Calculated properties

wurtzite GaN (space group P6₃mc), (B_Ga–Vac_N) defect complex, M_tot = 0 μ_B at q = +3, M_tot = 1 μ_B at q = +2 | DFT-HSE06 (remark: one charge is never the lowest (negative U); from an extrapolated curve; such barriers missed their lab check, and real ones can be far lower) | classical capture barrier from the configuration-coordinate curves (electron capture at charge +3) 0.47 eV
monoclinic HfO2 (space group P21/c), Sc on Hf's site next to a vacancy of O, on the O site with 4 Hf neighbours at a mean 2.20 Å, net spin 1 μB at charge 0 and 0 μB at charge -1, in a metastable form at charge 0 | HISS (remark: such barriers missed their lab check, and real ones can be far lower) | classical capture barrier from the configuration-coordinate curves (electron capture at charge 0) 0.20 eV | Marcus capture barrier (electron capture at charge 0) 0.18 eV